DFT results

Task: estimate the r2SCAN+rVV10 result for MgZnTe2 (space group I-42d).
Answer: incompressibility 45 GPa